Compound  Space group  Case  Method  Remark  Result
orthorhombic PbCd3SeTe3  Pmm2  -  DFT (PBEsol)  -  calculated widest gap near the Fermi level 1.003 eV; calculated gap between filled and empty levels 1.003 eV
rhombohedral lithium lanthanum iron oxide (LiLa2FeO6)  R-3  v_La^0 center, 40-atom cell  HSE06 hybrid DFT  not the ground state; doubtful  calculated widest gap near the Fermi level 1.401 eV